Computed values

Au2CuSn3 (P-3m1, trigonal), +1% [1-100] uniaxial strain by PET-OMat-S (machine-learned potential) -> strain energy 0.422 meV per atom, uniaxial tensile stress (negative in compression) 0.612 GPa
Sr2HfSnO6 (I4/m), -1% uniaxial strain along [110] by DFT-PBE -> strain energy 1.140 meV per atom, uniaxial tensile stress (negative in compression) -2.356 GPa
RuCo4Cu (C2/m), +2.4% uniaxial strain along [100] by MACE-MPA-0 (machine-learned potential) -> strain energy 5.652 meV per atom, uniaxial tensile stress (negative in compression) 6.303 GPa
Mg3FeSi2O8 (Pmc21, orthorhombic), +2% (001) biaxial strain by DFT-r2SCAN (remark: doubtful) -> strain energy 7.162 meV per atom
Mg4Se3S (Pm-3m, cubic), [001]–[110] shear strain: +3.6% by DFT-PBEsol -> strain energy 3.538 meV per atom, σ_shear 1.570 GPa
FeCoF4 (Cmmm, orthorhombic), -0.8% [010] uniaxial strain by SevenNet-0 (machine-learned potential) -> strain energy 0.233 meV per atom, uniaxial tensile stress (negative in compression) -0.745 GPa
HfZrS2TeSe (Pm, monoclinic), -2.4% (001) biaxial strain by PBE+D3(BJ) -> strain energy 11.16 meV per atom, mean in-plane stress (negative in compression) -2.940 GPa
EuSnN2 (P3m1, trigonal), -3% biaxial strain in (10-10), no Poisson relaxation by MACE-MPA-0 (machine-learned potential) -> strain energy 16.16 meV per atom, mean in-plane stress (negative in compression) -5.418 GPa